Simulation summary

With r2SCAN meta-GGA, we obtain for L12 Al3Sc Σ5 (310)[001] STGB containing Cu substituted for Sc (solute coverage 0.95 atoms/nm²) (remark: not checked against measurements) a minimum E_seg with respect to an equivalent bulk Al3Sc site (negative if bound) of -1.01 eV.